AM05 run on Ba2Sr2P2O in I4/mmm finished: reciprocal of the direction-averaged inverse hole effective mass = 0.279 mₑ
mBEEF run on Ra2ZnF6 in P-3m1 (remark: doubtful) finished: reciprocal of the direction-averaged inverse hole effective mass = 3.782 mₑ
DFT-HSE06 run on YGaO3 in R32 (remark: doubtful) finished: reciprocal of the direction-averaged inverse hole effective mass = 1.933 mₑ
DFT (LDA) run on Cs4TlBr5 in I4 (remark: doubtful) finished: reciprocal of the direction-averaged inverse hole effective mass = 2.225 mₑ
mBJ run on CaBi2O6 in P-31m finished: reciprocal of the direction-averaged inverse hole effective mass = 4.956 mₑ
DFT-r2SCAN run on Cs2Sr2PAs in P4mm finished: reciprocal of the direction-averaged inverse hole effective mass = 1.055 mₑ
TASK run on CsKLuInCl6 in R3 (remark: doubtful) finished: reciprocal of the direction-averaged inverse hole effective mass = 1.190 mₑ
DFT-r2SCAN run on Cd2SnSiN4 in I-4 finished: reciprocal of the direction-averaged inverse hole effective mass = 1.019 mₑ, G_Hill = 68.25 GPa, Young's modulus E in the Hill approximation = 179.1 GPa, C11 = 230.1 GPa, C12 = 121.3 GPa
DFT-r2SCAN run on Zn4SSe2Te in I-42m finished: reciprocal of the direction-averaged inverse hole effective mass = 0.335 mₑ
mTASK run on BaGa2PbO6 in R-3 (remark: doubtful) finished: reciprocal of the direction-averaged inverse hole effective mass = 1.984 mₑ
MS-PBEl run on Y3AlSb4 in R3m (remark: doubtful) finished: reciprocal of the direction-averaged inverse hole effective mass = 0.366 mₑ
DFT-r2SCAN run on MgInAlSe4 in I-4 (remark: doubtful) finished: reciprocal of the direction-averaged inverse hole effective mass = 1.467 mₑ
DFT-r2SCAN run on LaZnPO in R-3m finished: reciprocal of the direction-averaged inverse hole effective mass = 0.423 mₑ
DFT-PBEsol run on MgAg2GeO4 in I-4 (remark: doubtful: the gap is so narrow that the bands may be inverted) finished: reciprocal of the direction-averaged inverse hole effective mass = 2.542 mₑ
DFT-r2SCAN run on Cs2Ag2SeTe in P-6m2 finished: reciprocal of the direction-averaged inverse hole effective mass = 0.200 mₑ
DFT-PBEsol run on TeSeO4 in Pmc2_1 finished: reciprocal of the direction-averaged inverse hole effective mass = 5.170 mₑ
DFT-PBEsol run on In4Ga3AlP8 in P-4m2 finished: reciprocal of the direction-averaged inverse hole effective mass = 0.186 mₑ, G_Hill = 39.75 GPa, Young's modulus E in the Hill approximation = 101.4 GPa, C11 = 136.1 GPa, C12 = 31.81 GPa
DFT (LDA) run on Ca3BiBrCl2 in P4/mmm finished: reciprocal of the direction-averaged inverse hole effective mass = 0.299 mₑ
DFT (LDA) run on MgWO4 in P2_1/c (remark: doubtful) finished: reciprocal of the direction-averaged inverse hole effective mass = 3.188 mₑ
TASK run on Pb2SnZnSe4 in Pm (remark: doubtful) finished: reciprocal of the direction-averaged inverse hole effective mass = 0.669 mₑ
MS1 run on AgCd2GaTe4 in I-42m finished: reciprocal of the direction-averaged inverse hole effective mass = 0.172 mₑ
HLE17 run on PbGe3O8 in Cmmm finished: reciprocal of the direction-averaged inverse hole effective mass = 1.857 mₑ
DFT-r2SCAN run on ZnTiIrGa in F-43m finished: reciprocal of the direction-averaged inverse hole effective mass = 0.485 mₑ
DFT-PBEsol run on Sr2ZnTeO6 in C2/m (remark: doubtful: two programs disagree under PBEsol) finished: reciprocal of the direction-averaged inverse hole effective mass = 1.736 mₑ
AM05 run on Lu4Se5S in Pm finished: reciprocal of the direction-averaged inverse hole effective mass = 0.664 mₑ
DFT-HSE06 run on InTaF6 in R-3 (remark: doubtful) finished: reciprocal of the direction-averaged inverse hole effective mass = 1.293 mₑ
DFT (LDA) run on Ga3In2P4Sb in Cm finished: reciprocal of the direction-averaged inverse hole effective mass = 0.095 mₑ
DFT-HSE06 run on Al4NP2As in P-4m2 (remark: doubtful) finished: reciprocal of the direction-averaged inverse hole effective mass = 0.343 mₑ
mBJ run on BAl2As2Sb in Pm finished: reciprocal of the direction-averaged inverse hole effective mass = 0.273 mₑ
MS-B86bl run on Pb3ZnSe4 in I-42m finished: reciprocal of the direction-averaged inverse hole effective mass = 0.561 mₑ
r2SCAN+rVV10 run on Pb2Sn2Se2STe in Cm (remark: doubtful: the gap is so narrow that the bands may be inverted) finished: reciprocal of the direction-averaged inverse hole effective mass = 0.084 mₑ
AM05 run on Pb5S2Se2Te in R3m (remark: doubtful) finished: reciprocal of the direction-averaged inverse hole effective mass = 0.115 mₑ